Calculated properties

Formula, Case, Theory, Remark, "Log10 of the forward rate constant in s⁻¹ (200 °C, per site at unit coverages)", "Log10 of the forward rate constant in s⁻¹ (300 °C, per site at unit coverages)", "Log10 of the forward rate constant in s⁻¹ (400 °C, per site at unit coverages)"
reaction ScI3* + Al* → ScI2* + AlI* on Al/Sc-terminated Al3Sc(111) precovered with 16.4 Al per nm², 1.16 nm² of surface per periodic cell, harmonic transition-state theory on optB88-vdW//rev-vdW-DF2, "the same calculation in rev-vdW-DF2 missed its lab check on clean surfaces' barriers; the surface itself rearranges; the layer rearranges into a lower form than its reference; an adsorbed state may be short-lived; a lower minimum lies just before the saddle; may be too fast, as any rise to the separated fragments isn't counted", 8.2, 9.0, 9.5